LiCa5Zn5Sn (space group Imm2) | AM05 | calculated band-gap energy: 0.0 eV
NbSnS₂Se₂ (space group P-3m1), In on the Sn site (In_Sn), on 1 of 4 sublattice sites | HSE06 | electronic DOS in a window of about ±0.4 eV centered on the Fermi energy: 0.277 states/eV per atom
ZrRuPdGa (space group I-4m2), neutral Ru-on-Ga antisite, 32-atom cell | r²SCAN | mean outward displacement of first-shell atoms from the defect site: -0.025 Å | largest displacement of a host atom: 0.200 Å
Zn₃CdSi₄As₈ (space group C2) | HSE06 | calculated band-gap energy: 1.8 eV
lutetium(III) telluride (space group R-3), (11-20) surface plane, film thickness 14.6 Å | PBEsol | IP: 5.5 eV
NaBGeO₄ (space group I-4), (100) surface plane, film thickness 9.6 Å | HSE06 | IP: 7.4 eV
YWO₄ (space group C2/c) | HSE06 | electronic DOS in a window of about ±0.4 eV centered on the Fermi energy: 0.185 states/eV per atom
SrPt₂Si (space group P3₂12), Ca on the Sr site (Ca_Sr), on 1 of 9 sublattice sites | r²SCAN+SOC | electronic DOS in a window of about ±0.4 eV centered on the Fermi energy: 0.363 states/eV per atom